Relaxed structures from a DFT study of CH3CH2OH adsorbed on Pt(111)

They can include metastable forms and reference structures, such as a clean host or a free molecule. Learned potentials proposed many of the starting structures, and made any amorphous part.

A slab (C2H6OPt76), relaxed in rev-vdW-DF2 with the first 38 atoms held:
85
Lattice="12.1874 0 0 -6.0937 10.5546 0 0 0 25" pbc="T T F"
Pt 0 0 6
Pt 4.811 0.555 6
Pt 9.622 1.111 6
Pt 2.245 1.667 6
Pt 7.056 2.222 6
Pt -0.321 2.777 6
Pt 4.49 3.333 6
Pt 9.301 3.889 6
Pt 1.924 4.444 6
Pt 6.735 5 6
Pt -0.641 5.555 6
Pt 4.169 6.111 6
Pt -3.207 6.666 6
Pt 1.604 7.222 6
Pt 6.414 7.777 6
Pt -0.962 8.333 6
Pt 3.849 8.888 6
Pt -3.528 9.444 6
Pt 1.283 9.999 6
Pt 3.207 0.37 8.283
Pt 8.018 0.926 8.283
Pt 0.641 1.481 8.283
Pt 5.452 2.037 8.283
Pt 10.263 2.592 8.283
Pt 2.886 3.148 8.283
Pt 7.697 3.703 8.283
Pt 0.321 4.259 8.283
Pt 5.132 4.814 8.283
Pt -2.245 5.37 8.283
Pt 2.566 5.925 8.283
Pt 7.377 6.481 8.283
Pt 0 7.036 8.283
Pt 4.811 7.592 8.283
Pt -2.566 8.147 8.283
Pt 2.245 8.703 8.283
Pt -5.132 9.258 8.283
Pt -0.321 9.814 8.283
Pt 4.49 10.369 8.283
Pt 1.607 0.187 10.543
Pt 6.42 0.742 10.543
Pt 3.854 1.856 10.537
Pt 8.664 2.406 10.542
Pt 6.102 3.52 10.543
Pt 3.537 4.629 10.538
Pt 8.345 5.188 10.537
Pt 0.968 5.744 10.541
Pt 5.78 6.297 10.543
Pt -1.602 6.854 10.538
Pt 3.212 7.405 10.544
Pt -4.167 7.966 10.543
Pt 0.644 8.519 10.544
Pt 5.454 9.072 10.537
Pt -1.922 9.632 10.542
Pt 2.891 10.18 10.537
Pt 11.232 1.3 10.556
Pt 1.277 2.964 10.563
Pt -1.271 4.066 10.562
Pt 4.826 0.571 12.837
Pt 9.619 1.114 12.828
Pt 2.277 1.672 12.83
Pt 7.064 2.237 12.841
Pt 4.506 3.349 12.838
Pt 9.289 3.909 12.827
Pt 1.956 4.476 12.828
Pt 6.744 5.018 12.84
Pt -0.629 5.599 12.828
Pt 4.187 6.128 12.838
Pt -3.198 6.684 12.838
Pt 1.621 7.245 12.84
Pt 6.426 7.79 12.839
Pt -0.951 8.357 12.838
Pt 3.862 8.904 12.839
Pt -3.514 9.456 12.84
Pt 1.293 10.015 12.838
Pt -6.077 10.55 12.832
Pt -0.3 2.809 12.886
H -0.656 1.631 15.188
O -0.35 2.562 15.193
H -0.511 5.251 15.273
H 9.948 3.441 15.455
C -1.276 3.362 15.993
C -0.661 4.716 16.232
H 0.312 4.631 16.735
H -1.334 5.328 16.848
H -1.437 2.818 16.938

A slab (C2H6OPt76), relaxed in rev-vdW-DF2 with the first 38 atoms held:
85
Lattice="12.1874 0 0 -6.0937 10.5546 0 0 0 25" pbc="T T F"
Pt 0 0 6
Pt 4.811 0.555 6
Pt 9.622 1.111 6
Pt 2.245 1.667 6
Pt 7.056 2.222 6
Pt -0.321 2.777 6
Pt 4.49 3.333 6
Pt 9.301 3.889 6
Pt 1.924 4.444 6
Pt 6.735 5 6
Pt -0.641 5.555 6
Pt 4.169 6.111 6
Pt -3.207 6.666 6
Pt 1.604 7.222 6
Pt 6.414 7.777 6
Pt -0.962 8.333 6
Pt 3.849 8.888 6
Pt -3.528 9.444 6
Pt 1.283 9.999 6
Pt 3.207 0.37 8.283
Pt 8.018 0.926 8.283
Pt 0.641 1.481 8.283
Pt 5.452 2.037 8.283
Pt 10.263 2.592 8.283
Pt 2.886 3.148 8.283
Pt 7.697 3.703 8.283
Pt 0.321 4.259 8.283
Pt 5.132 4.814 8.283
Pt -2.245 5.37 8.283
Pt 2.566 5.925 8.283
Pt 7.377 6.481 8.283
Pt 0 7.036 8.283
Pt 4.811 7.592 8.283
Pt -2.566 8.147 8.283
Pt 2.245 8.703 8.283
Pt -5.132 9.258 8.283
Pt -0.321 9.814 8.283
Pt 4.49 10.369 8.283
Pt 1.606 0.188 10.536
Pt 6.421 0.737 10.544
Pt 11.23 1.297 10.543
Pt 3.854 1.851 10.543
Pt 8.664 2.404 10.538
Pt 1.289 2.964 10.543
Pt 6.101 3.513 10.537
Pt -1.277 4.072 10.542
Pt 3.537 4.629 10.543
Pt 0.971 5.742 10.537
Pt 5.78 6.294 10.543
Pt 3.218 7.406 10.543
Pt 0.65 8.514 10.538
Pt 5.46 9.074 10.538
Pt -1.918 9.63 10.542
Pt 2.895 10.182 10.542
Pt 8.347 5.189 10.557
Pt -1.61 6.849 10.564
Pt -4.158 7.956 10.559
Pt 0.015 0.009 12.838
Pt 4.83 0.573 12.841
Pt 9.639 1.118 12.837
Pt 2.261 1.681 12.839
Pt 7.072 2.234 12.838
Pt -0.301 2.783 12.839
Pt 4.505 3.344 12.838
Pt 9.322 3.88 12.828
Pt 1.945 4.452 12.838
Pt 6.734 5 12.831
Pt -0.603 5.552 12.83
Pt 4.182 6.121 12.843
Pt 1.626 7.231 12.838
Pt 6.409 7.791 12.831
Pt -0.924 8.36 12.828
Pt 3.863 8.901 12.84
Pt -3.516 9.478 12.826
Pt 1.307 10.013 12.838
Pt -3.176 6.68 12.886
H 7.834 6.36 15.194
O -3.398 6.579 15.195
H -1.173 8.091 15.277
H -3.614 8.652 15.456
C -3.189 7.785 15.995
C -1.711 7.951 16.236
H -1.287 7.074 16.744
H -1.531 8.846 16.848
H -3.74 7.645 16.939

A slab (C2H6OPt76), relaxed in rev-vdW-DF2 with the first 38 atoms held:
85
Lattice="12.1874 0 0 -6.0937 10.5546 0 0 0 25" pbc="T T F"
Pt 0 0 6
Pt 4.811 0.555 6
Pt 9.622 1.111 6
Pt 2.245 1.667 6
Pt 7.056 2.222 6
Pt -0.321 2.777 6
Pt 4.49 3.333 6
Pt 9.301 3.889 6
Pt 1.924 4.444 6
Pt 6.735 5 6
Pt -0.641 5.555 6
Pt 4.169 6.111 6
Pt -3.207 6.666 6
Pt 1.604 7.222 6
Pt 6.414 7.777 6
Pt -0.962 8.333 6
Pt 3.849 8.888 6
Pt -3.528 9.444 6
Pt 1.283 9.999 6
Pt 3.207 0.37 8.283
Pt 8.018 0.926 8.283
Pt 0.641 1.481 8.283
Pt 5.452 2.037 8.283
Pt 10.263 2.592 8.283
Pt 2.886 3.148 8.283
Pt 7.697 3.703 8.283
Pt 0.321 4.259 8.283
Pt 5.132 4.814 8.283
Pt -2.245 5.37 8.283
Pt 2.566 5.925 8.283
Pt 7.377 6.481 8.283
Pt 0 7.036 8.283
Pt 4.811 7.592 8.283
Pt -2.566 8.147 8.283
Pt 2.245 8.703 8.283
Pt -5.132 9.258 8.283
Pt -0.321 9.814 8.283
Pt 4.49 10.369 8.283
Pt 1.61 0.179 10.543
Pt 11.234 1.29 10.542
Pt 8.668 2.398 10.537
Pt 1.288 2.96 10.537
Pt 6.098 3.514 10.541
Pt -1.278 4.066 10.543
Pt 3.528 4.626 10.537
Pt 8.342 5.174 10.544
Pt 0.965 5.734 10.543
Pt 5.777 6.289 10.543
Pt -1.601 6.842 10.537
Pt 3.212 7.402 10.543
Pt -4.162 7.953 10.538
Pt 0.647 8.51 10.541
Pt 5.46 9.067 10.543
Pt 2.894 10.18 10.538
Pt 6.409 0.734 10.562
Pt 3.857 1.842 10.558
Pt -1.914 9.632 10.561
Pt 9.639 1.11 12.838
Pt 2.239 1.67 12.832
Pt 7.085 2.239 12.826
Pt -0.309 2.777 12.839
Pt 4.502 3.351 12.829
Pt 9.319 3.887 12.84
Pt 1.938 4.441 12.839
Pt 6.749 5.002 12.841
Pt -0.629 5.547 12.838
Pt 4.182 6.111 12.839
Pt -3.195 6.661 12.838
Pt 1.621 7.211 12.839
Pt 6.425 7.774 12.837
Pt -0.946 8.305 12.829
Pt 3.868 8.883 12.838
Pt -3.532 9.429 12.829
Pt 1.319 9.982 12.828
Pt -6.084 10.553 12.841
Pt 4.83 0.539 12.885
O 4.646 0.681 15.197
H 3.997 1.416 15.203
H 0.948 10.006 15.272
H 6.364 1.861 15.458
C 5.807 1.071 15.996
C 0.567 10.406 16.232
H -0.001 9.611 16.736
H 7.532 0.12 16.846
H 5.423 1.485 16.942

A slab (C2H6OPt76), relaxed in rev-vdW-DF2 with the first 38 atoms held:
85
Lattice="12.1874 0 0 -6.0937 10.5546 0 0 0 25" pbc="T T F"
Pt 0 0 6
Pt 4.811 0.555 6
Pt 9.622 1.111 6
Pt 2.245 1.667 6
Pt 7.056 2.222 6
Pt -0.321 2.777 6
Pt 4.49 3.333 6
Pt 9.301 3.889 6
Pt 1.924 4.444 6
Pt 6.735 5 6
Pt -0.641 5.555 6
Pt 4.169 6.111 6
Pt -3.207 6.666 6
Pt 1.604 7.222 6
Pt 6.414 7.777 6
Pt -0.962 8.333 6
Pt 3.849 8.888 6
Pt -3.528 9.444 6
Pt 1.283 9.999 6
Pt 3.207 0.37 8.283
Pt 8.018 0.926 8.283
Pt 0.641 1.481 8.283
Pt 5.452 2.037 8.283
Pt 10.263 2.592 8.283
Pt 2.886 3.148 8.283
Pt 7.697 3.703 8.283
Pt 0.321 4.259 8.283
Pt 5.132 4.814 8.283
Pt -2.245 5.37 8.283
Pt 2.566 5.925 8.283
Pt 7.377 6.481 8.283
Pt 0 7.036 8.283
Pt 4.811 7.592 8.283
Pt -2.566 8.147 8.283
Pt 2.245 8.703 8.283
Pt -5.132 9.258 8.283
Pt -0.321 9.814 8.283
Pt 4.49 10.369 8.283
Pt 1.613 0.182 10.542
Pt 6.417 0.743 10.536
Pt 11.232 1.292 10.544
Pt 3.854 1.852 10.543
Pt 8.665 2.406 10.543
Pt 1.287 2.959 10.538
Pt 6.1 3.52 10.543
Pt -1.275 4.068 10.537
Pt 3.534 4.627 10.541
Pt 8.348 5.184 10.543
Pt 5.782 6.297 10.537
Pt -1.596 6.849 10.543
Pt -4.159 7.961 10.543
Pt 5.461 9.069 10.538
Pt -1.916 9.629 10.538
Pt 2.893 10.185 10.542
Pt 0.971 5.744 10.557
Pt 3.201 7.404 10.563
Pt 0.653 8.511 10.56
Pt 0.024 0.013 12.838
Pt 4.826 0.564 12.838
Pt 9.641 1.128 12.841
Pt 2.263 1.673 12.837
Pt 7.073 2.236 12.839
Pt -0.304 2.789 12.837
Pt 4.51 3.338 12.839
Pt 9.316 3.899 12.838
Pt 1.946 4.435 12.828
Pt 6.757 5.007 12.838
Pt -0.643 5.555 12.831
Pt 4.209 6.107 12.829
Pt -3.194 6.676 12.843
Pt 6.438 7.786 12.838
Pt -0.967 8.346 12.832
Pt 3.887 8.915 12.828
Pt -3.513 9.456 12.84
Pt 1.296 10.033 12.827
Pt 1.636 7.235 12.885
H 0.468 6.9 15.195
O 1.423 7.119 15.191
H 3.65 8.631 15.269
H 1.211 9.19 15.472
C 1.64 8.318 16
C 3.12 8.481 16.231
H 3.547 7.598 16.726
H 1.096 8.169 16.947
H 3.305 9.369 16.851

A slab (C2H6OPt76), relaxed in rev-vdW-DF2 with the first 38 atoms held:
85
Lattice="12.1874 0 0 -6.0937 10.5546 0 0 0 25" pbc="T T F"
Pt 0 0 6
Pt 4.811 0.555 6
Pt 9.622 1.111 6
Pt 2.245 1.667 6
Pt 7.056 2.222 6
Pt -0.321 2.777 6
Pt 4.49 3.333 6
Pt 9.301 3.889 6
Pt 1.924 4.444 6
Pt 6.735 5 6
Pt -0.641 5.555 6
Pt 4.169 6.111 6
Pt -3.207 6.666 6
Pt 1.604 7.222 6
Pt 6.414 7.777 6
Pt -0.962 8.333 6
Pt 3.849 8.888 6
Pt -3.528 9.444 6
Pt 1.283 9.999 6
Pt 3.207 0.37 8.283
Pt 8.018 0.926 8.283
Pt 0.641 1.481 8.283
Pt 5.452 2.037 8.283
Pt 10.263 2.592 8.283
Pt 2.886 3.148 8.283
Pt 7.697 3.703 8.283
Pt 0.321 4.259 8.283
Pt 5.132 4.814 8.283
Pt -2.245 5.37 8.283
Pt 2.566 5.925 8.283
Pt 7.377 6.481 8.283
Pt 0 7.036 8.283
Pt 4.811 7.592 8.283
Pt -2.566 8.147 8.283
Pt 2.245 8.703 8.283
Pt -5.132 9.258 8.283
Pt -0.321 9.814 8.283
Pt 4.49 10.369 8.283
Pt 1.611 0.185 10.539
Pt 6.421 0.743 10.538
Pt 11.23 1.301 10.541
Pt 3.855 1.853 10.542
Pt 8.66 2.411 10.537
Pt 1.287 2.962 10.544
Pt 6.096 3.522 10.543
Pt -1.282 4.076 10.543
Pt 3.529 4.628 10.537
Pt 8.341 5.189 10.543
Pt 0.966 5.737 10.537
Pt 5.776 6.297 10.541
Pt -1.598 6.853 10.543
Pt -4.162 7.967 10.537
Pt 0.647 8.518 10.544
Pt -1.916 9.631 10.542
Pt 3.213 7.411 10.556
Pt 5.446 9.074 10.562
Pt 2.899 10.177 10.563
Pt 0.029 0.037 12.826
Pt 4.819 0.574 12.838
Pt 9.629 1.154 12.829
Pt 2.263 1.686 12.838
Pt 7.065 2.24 12.838
Pt -0.307 2.803 12.84
Pt 4.502 3.347 12.839
Pt 9.312 3.911 12.839
Pt 1.936 4.461 12.839
Pt 6.748 5.012 12.841
Pt -0.632 5.572 12.838
Pt 4.185 6.107 12.829
Pt -3.192 6.681 12.839
Pt 1.599 7.226 12.831
Pt 6.446 7.779 12.827
Pt -0.954 8.349 12.841
Pt -3.512 9.459 12.838
Pt 1.274 10.022 12.832
Pt 3.862 8.922 12.886
H 3.263 7.853 15.193
O 3.725 8.718 15.195
H 5.79 10.451 15.265
H 5.664 7.953 15.454
C 4.945 8.6 15.992
C 5.504 9.979 16.226
H 10.866 0.074 16.725
H 6.412 9.913 16.843
H 4.665 8.111 16.939
